1. cubic TiAl3: HSE12s density of states N(E) averaged over approximately E_F ± 0.2 eV 0.494 states/eV per atom, average Fermi velocity 5.859 10⁵ m/s